First-principles data

F on O's site in amorphous In-Ga-Zn oxide (In:Ga:Zn = 4:1:1), at an O site originally bonded to Zn at 2.02 Å, In at 2.16 Å, In at 2.16 Å, In at 2.39 Å
functional: DD-PBE0
remark: a learned potential made the glass; not checked against measurements; one site in one model
Fermi level, counted upwards from the conduction band minimum, at which the ion takes two electrons and parts into a neutral O vacancy and a distant ion (charge +1): 0.52 eV

F on O's site in amorphous Ga-Zn oxide (Ga:Zn = 1:1), at an O site originally bonded to Ga at 1.92 Å, Ga at 1.96 Å, Zn at 2.00 Å, Zn at 2.21 Å
functional: HSE06
remark: a learned potential made the glass; not checked against measurements; one site in one model
Fermi level, counted upwards from the conduction band minimum, at which the ion takes two electrons and parts into a neutral O vacancy and a distant ion (charge +1): 0.41 eV

substitutional F at the O site in amorphous InGaZnO$_4$, in place of an O atom that had two Ga neighbors at 1.83 and 1.85 Å and one Zn neighbor at 1.96 Å
functional: HSE06 (relaxed in HSE06)
remark: a learned potential made the glass; not checked against measurements; one site in one model; includes a lasting rearrangement of the glass
Fermi level, counted upwards from the conduction band minimum, at which the ion takes two electrons and parts into a neutral O vacancy and a distant ion (charge +1): 0.28 eV

a-InGaZnO (In:Ga:Zn = 5:1:6) with one O atom replaced by Cl, O site, d(In–O) = 2.14, 2.20, 2.21 Å in the defect-free cell
functional: HSE06 (relaxed in HSE06)
remark: a learned potential made the glass; not checked against measurements; one site in one model; includes a lasting rearrangement of the glass
Fermi level, counted upwards from the conduction band minimum, at which the ion takes two electrons and parts into a neutral O vacancy and a distant ion (charge +1): 0.40 eV